Simulation summary

With r2SCAN meta-GGA, we obtain for AgF$_6$K (R$\bar{3}$m) (external pressure of 6 GPa) a lattice constant a of 7.198 Å, a lattice constant c of 6.801 Å, a density of 4.260 g/cm³, a mean distance to the nearest neighbour of 1.976 Å, a shortest distance from Ag to its first shell of neighbours of 1.879 Å and a longest distance from Ag to its first shell of neighbours of 1.879 Å.
Calculations on TeTi$_5$ (Cmmm) (external pressure of 8 GPa) with DFT (PBEsol) yield a longest distance from Ti to its first shell of neighbours of 3.065 Å and a change in volume of -6.062 %.
Calculations on NNbO$_2$Sr (I4cm) with DFT (PBEsol) yield a mean lattice thermal conductivity at 300 K of 5.615 W/(m K), a lattice thermal conductivity across the c axis at 300 K of 5.886 W/(m K) and a mean lattice thermal conductivity at 300 K with a single isotope of each element of 5.622 W/(m K).
With DFT-LDA, we obtain for Cl$_5$IP$_3$Rh$_3$ (P31m) (remark: doubtful) a static dielectric constant of 11.7.
With DSH, we obtain for FrRbK2OCl2 (I4mm) a theoretical smallest direct gap of 4.362 eV.
With r2SCAN+D3(BJ)-ATM, we obtain for Br$_3$ClCsOV (P1) (remark: doubtful) an electron effective mass of 4.02 electron masses.
Calculations on F$_3$Li$_2$NaO$_3$W (R3) with HSE06 hybrid DFT yield a volume of 11.4 Å³ per atom.
Calculations on ZrPtSn (P-62m) with r2SCAN meta-GGA yield a volume of 19.9 Å³ per atom.
With PBEsol0, we obtain for BaN$_2$Se$_2$Sr$_4$ (C2/m) an elastic Debye temperature of 247.4 K.
With PET-OMAD-S+D3(BJ) (machine-learned potential), we obtain for pyrochlore scandium pyrosilicate (external pressure of 2 GPa) a lowest optical phonon at the zone centre (negative if imaginary) of 76.92 cm⁻¹.
With HSE06 hybrid DFT, we obtain for Sc2Se3 (Pnma) (+3% biaxial strain in the (001) plane) (remark: without LO-TO splitting) a highest zone-center phonon of 279 cm⁻¹.
Calculations on VMoSe3Te (P3m1) with optB88-vdW (remark: doubtful: it includes the strain energy of another functional's geometry) yield a formation energy of -0.57 eV per atom.